{"formula": "MoNi3", "sg": "Pm-3n", "xc": "LDA (VWN)", "remark": "doubtful: it includes the strain energy of another functional's geometry", "ΔE (vs. Pmmn phase) [meV/atom]": 69.01}